First-principles data

As measured, undoped TeZn (F-43m) has a band gap of 2.26 eV (bulk). DFT (PBEsol) gives a neutral Te monovacancy in TeZn (32-atom cell) a theoretical largest eigenvalue gap in the neighborhood of the Fermi level of 1.516 eV and a theoretical HOMO-LUMO gap of 1.516 eV.
DFT (PBE) predicts that NaCl-type LuSe (110) (15.9 Å film) has an E_vac − E_F of 3.39 eV.
optB88-vdW gives tetragonal Ge4Pb2SiSn (I-4) (remark: doubtful: it includes the strain energy of another functional's geometry) an enthalpy of mixing ΔH_mix from the I-42m end members SnSi3Ge4 and SnPb3Ge4 of 16.00 meV/atom.
Experiment gives bulk O3Y2 (cubic, Ia-3) a band gap of 5.6 eV. HSE06@PBE predicts that hexagonal O3Y2 (0001) (P-3m1) (17.3 Å film) has a theoretical direct band gap of 5.961 eV.
PBE+D3(BJ) predicts that a sheet of ScSb3Se2Te4 (Pm) (2 layers) (remark: doubtful) has a VBM depth below vacuum of 5.24 eV.
DFT (r2SCAN) gives Cd incorporated on the Au sublattice in monoclinic AuCu3Sn4 (C2/m) (1 in 4) (remark: doubtful: it includes the strain energy of another functional's geometry) a substitution energy E_sub of 0.96 eV.
DFT (PBEsol) gives orthorhombic AsCa3N (001) (Pnma) (6.7 Å film) a CBM depth below vacuum of 1.60 eV.
HSE06@PBE predicts that a 2D sheet of monoclinic Sb4Se3Te3 (C2/m) (1 layer) has a theoretical direct band gap of 1.254 eV.
MEAM (force field) gives orthorhombic Li2Mg (100) (Cmcm) (12.2 Å film) a surface energy of 0.50 J m⁻².
MACE-MPA-0 (machine-learned potential) gives the (11-20) surface of O3-NaCoO2 (R-3m) (4.4 Å film) a surface energy of 0.91 J m⁻².
HSE06@PBE gives In substituting for Ga (site 1 of 2) in GaAlN2 (P3m1) (1 in 8) a theoretical largest eigenvalue gap in the neighborhood of the Fermi level of 3.687 eV and a theoretical HOMO-LUMO gap of 3.687 eV.
DFT (r2SCAN) predicts that B20 NiSi has a mean density of states in a window of roughly ±0.4 eV centred on E_F of 0.330 states/eV per atom.
DFT (r2SCAN) predicts that cubic Br6K2Pt (111) (12.2 Å film) has a surface energy of 0.08 J m⁻².
DFT (r2SCAN) gives the (0001) surface of Al2S3 (R-3c) (10.9 Å film) a CBM depth below vacuum of 5.58 eV.
DFT (PBEsol) gives the (001) surface of PbCl2-type ThS2 (Pnma) (17.1 Å film) a surface energy of 0.73 J m⁻².
HSE06+D3(BJ) gives a neutral Ga monovacancy (3-fold site) in trigonal CGa2S (P3m1) (under +2% of biaxial strain in the (0001) plane (on the ordered crystal's own axes), 36-atom cell) a theoretical HOMO-LUMO gap of 1.262 eV and a max. atomic spin moment m_s of 0.139 μB.